According to rev-vdW-DF2//r2SCAN+rVV10, an inhibitor layer of methoxytrimethylsilane (bound by SiMe3(OMe) → SiC4H11O* + ½ H2) on clean copper (111) surface (1.48 nm² cell) (remark: r2SCAN+rVV10 missed its lab check on layers' densities and losses; this layer may not form) has a reaction energy per added molecule from 0 to 0.7 per nm² of 0.27 eV, a reaction energy per added molecule from 0.7 to 1.3 per nm² of 0.15 eV and a reaction energy per added molecule from 1.3 to 2 per nm² of 0.22 eV.